Simulation summary

AgLaO$_2$ (#166)
functional: HSE06
calculated band gap E$_g$: 4.23 eV